First-principles data

BaTiOF4 in Pbcm; r2SCAN; highest infrared-active longitudinal optical mode frequency: 860 cm⁻¹